First-principles data

We ran DFT-r2SCAN on Cu$_2$Ag$_2$PF (space group P4mm) and found that its E$_f$ is -0.32 eV per atom.
We ran GFN1-xTB (tight binding) on Ga$_6$PN$_5$ (space group P31m) (+1.5% biaxial strain in the (0001) plane) and found that its mean atomic volume is 14.7 Å³/atom.
When GaMnSe$_2$I (space group P2/m) is calculated with DFT (LDA) (remark: not the ground state), the E$_f$ is -0.20 eV per atom.
When NbWS$_3$Te (space group P$\bar{6}$m2) is calculated with PBE+D3(BJ) (remark: doubtful), the DOS within ~0.4 eV of E$_F$ is 0.396 states/eV per atom.